DFT results

Calculations on a H interstitial (H_i) in delafossite copper scandium oxide in R-3m with r2SCAN with HSE06 band edges yield a (+/0) level relative to the valence band maximum of 1.25 eV, a donor ionization energy (+/0) of 2.35 eV, an acceptor ionization energy (0/-) of 2.13 eV and a (0/-) level's depth below the conduction band minimum of 1.47 eV.
With hybrid DFT (HSE06), we obtain for a vacant O site (Va_O) in RhYLa2O6 in P2_1/c (site 4e at 0.15 0.04 0.26) (remark: further charges may be stable) a (2+/+) level relative to the valence band maximum of 0.61 eV, a (2+/+) level's depth below the conduction band minimum of 3.02 eV, a (+/0) level relative to the valence band maximum of 1.33 eV and a donor ionization energy (+/0) of 2.30 eV.
Calculations on Sn vacancy in Ca2Sn in Pnma with r2SCAN with HSE06 band edges (remark: further charges may be stable) yield a (+/0) level relative to the valence band maximum of 0.32 eV and a donor ionization energy (+/0) of 0.08 eV.
With r2SCAN+rVV10 with HSE06 band edges, we obtain for a vacant K site (Va_K) in HfAgKTe2Se in P2_1/m an acceptor ionization energy (0/-) of 0.03 eV and a (0/-) level's depth below the conduction band minimum of 0.59 eV.
Calculations on a vacancy–N defect pair (Va_O–N_O) in IGZO in P2/m (an ordered alloy) with PBE0 (remark: N_O–v_O(+6) may not be converged; the host may rearrange around N_O–v_O(+4); N_O–v_O(+4) may not be converged) yield a (6+/4+) level relative to the valence band maximum of 0.93 eV.
Calculations on Ge on P's site in AgP15 in P-1 (site 2i at 0.37 0.55 0.63) with DD-RSH-CAM yield a (+/0) level relative to the valence band maximum of 0.05 eV, a donor ionization energy (+/0) of 1.62 eV, an acceptor ionization energy (0/-) of 0.70 eV and a (0/-) level's depth below the conduction band minimum of 0.97 eV.
With r2SCAN with HSE06 band edges, we obtain for an Al-for-Si substitution (Al_Si) in pseudowollastonite-type strontium metasilicate (site 8f at 0.12 0.46 0.25) (remark: further charges may be stable) an acceptor ionization energy (0/-) of 2.15 eV and a (0/-) level's depth below the conduction band minimum of 4.27 eV.
Calculations on an As interstitial (As_i) in cristobalite-type boron arsenate with r2SCAN with HSE06 band edges yield a (5+/3+) level relative to the valence band maximum of 0.18 eV, a (5+/3+) level's depth below the conduction band minimum of 6.68 eV, a (3+/+) level relative to the valence band maximum of 2.32 eV, a (3+/+) level's depth below the conduction band minimum of 4.54 eV, a (+/0) level relative to the valence band maximum of 3.41 eV and a donor ionization energy (+/0) of 3.45 eV.